Formula	Space group	System	Functional	Calculated Eg [eV]
PdPtSn2	Pmn21, no. 31	+1.5% shear, axes [010] and [100]	GGA-PBEsol	0.0
Hf3ZrO8	P-42m	-	GGA-PBE	4.4
In2GaP2Sb	P3m1, no. 156	-	MS2	0.0
GaAlBN3	P3m1, no. 156	external pressure of 12 GPa	HSE06@PBE	4.1